DFT results

formula	symmetry	theory	result	experiment
C8H12O5	P-1, No. 2	r2SCAN+rVV10 shifted to the HSE06 gap	static refractive index n(0) 1.62; ε∞ 2.63; 589 nm refractive index 1.64; birefringence in the long-wavelength limit 0.205; Δn(589 nm) 0.227; V-number 41	-
C2H2N4O3	P21/c	r2SCAN+rVV10 shifted to the HSE06 gap	static refractive index n(0) 1.82; ε∞ 3.31; 589 nm refractive index 1.91; birefringence in the long-wavelength limit 0.273; Δn(589 nm) 0.275; V-number 9.8	-
KCdPdCl6	C2, No. 5	r2SCAN+rVV10 shifted to the HSE06 gap	static refractive index n(0) 1.91; ε∞ 3.65; 589 nm refractive index 2.00; birefringence in the long-wavelength limit 0.073; Δn(589 nm) 0.169; threshold energy for direct absorption of 1 per micrometer 2.01 eV	-
potassium ferricyanide (K3Fe(CN)6), 1M polytype	-	r2SCAN shifted to the HSE06 gap	static refractive index n(0) 1.60; ε∞ 2.57; 589 nm refractive index 1.63; birefringence in the long-wavelength limit 0.014; Δn(589 nm) 0.013; V-number 38	refractive index 1.569 (monoclinic)